compound; space group; theory; result; measured
EuYPb₆; #123; r2SCAN; net spin moment 0.0 μ_B/atom; -
Ti2Ir3Al2; R-3m; r2SCAN; "unscreened Drude plasma frequency ħω_p 3.33 eV; minimum unscreened ħω_p over polarizations 3.18 eV; lowest plasmon energy 19.48 eV; solar absorptance at zero transmittance 51 %; luminous transmittance T_lum for a 10 nm thin film 23 %; energy width ΔE of the hyperbolic window 0.00 eV"; -
TlS2O6F2; P-3; r2SCAN+rVV10; net spin moment 0.0 μ_B/atom; -
NaCeCuTe₃; #63; HSE06; "theoretical smallest direct gap 1.27 eV; theoretical energy gap including spin-orbit interaction 0.93 eV; theoretical SOC-corrected minimum direct gap 1.12 eV"; -
NH₄GaBP₂O₈(OH); #14; r2SCAN; "principal EFG component Vzz at the N site -0.80 ×10²¹ V/m²; EFG asymmetry (N) 0.80; N quadrupolar coupling constant CQ (absolute value) 0.396 MHz; maximum nitrogen nuclear quadrupole resonance (NQR) frequency 0.376 MHz; principal EFG component Vzz at the Ga site -2.65 ×10²¹ V/m²; EFG asymmetry (Ga) 0.27"; -
NdNiC₂; #38; r2SCAN; "absorption cross section per unit volume of a small sphere in water from 400 to 700 nm 15 μm²/μm³; absorption cross section per unit volume of a small sphere in water from 700 to 1350 nm 6.6 μm²/μm³"; -
CsAm(SO₄)₂; #147; r2SCAN; "me* (DOS) 17 m_0; conduction band effective density of states Nc at room temperature 1.8e+21 cm⁻³; gap to the next-higher conduction band in the same spin channel 2.60 eV; effective mass of holes 37 m_0; mdh* 20 m_0; valence band effective density of states Nv at room temperature 2.2e+21 cm⁻³"; -
Hf3Co2Ni; Cmmm; r2SCAN; density of states at the Fermi level 0.61 per eV per atom; -
C₃₆H₁₆F₁₀O₂; #2; r2SCAN + spin-orbit coupling; "valence-band spin splitting 0.00 meV; α (VB spin splitting) 0.00 eV Å; spin splitting of the conduction band 0.00 meV; coefficient α of the linear-in-k spin splitting in the conduction band 0.00 eV Å"; -
Li₂PrNpO₂Se₂; #99; r2SCAN; "me* (DOS) 0.51 m_0; conduction band effective density of states Nc at room temperature 9.1e+18 cm⁻³; gap to the next-higher conduction band in the same spin channel 0.13 eV; effective mass of holes 22 m_0; mdh* 20 m_0; valence band effective density of states Nv at room temperature 2.2e+21 cm⁻³"; -
Pb2MgWO6; Pnma; r2SCAN; "modulus of rigidity 58.6 GPa; tensile modulus 147 GPa; Poisson's ratio 0.25; crystal density 9.14 g/cm3; modulus of hydrostatic compression 95.6 GPa; elastic anisotropy index Aᵁ 0.29"; Pb2MgWO6 (C2221): density = 9190 kg/m³, or 9.19 g/cm³
double perovskite Ba₂NiOsO₆; -; r2SCAN; "mean local plus induced spin moment per Ni atom 1.99 μB; mean local plus induced spin moment per Os atom 1.98 μB"; -
Sc₂AsSe; #59; r2SCAN; "imaginary part of the interband dielectric function at 0.5 eV 34; imaginary part of the interband dielectric function at 0.75 eV 6.8; imaginary part of the interband dielectric function at 1 eV 3.1; imaginary part of the interband dielectric function at 1.25 eV 2.3; imaginary part of the interband dielectric function at 1.5 eV 2.3; imaginary part of the interband dielectric function at 2 eV 4.7"; -
vacancy-ordered double perovskite Tl2ZrCl6; Fm-3m; r2SCAN+rVV10; "average Bader charge of Tl 0.81 e; average Bader charge of Zr 2.44 e; average Bader charge of Cl -0.68 e"; -
CrMn₄Co₁₀Si₅; #166; r2SCAN; "plasma frequency 3.02 eV; rms band velocity at the Fermi level 3.84 ×10⁵ m/s; interconnect figure of merit ρλ 22.3 ×10⁻¹⁶ Ω m²; lowest free-carrier plasma energy 2.10 eV; maximum plasma frequency 3.39 eV; product of bulk resistivity and mean free path (ρ0λ) along the optimal axis 17.9 ×10⁻¹⁶ Ω m²"; -
Ca₅Au₂Ga; #140; r2SCAN; DOS at EF with SOC 0.55 per eV per atom; -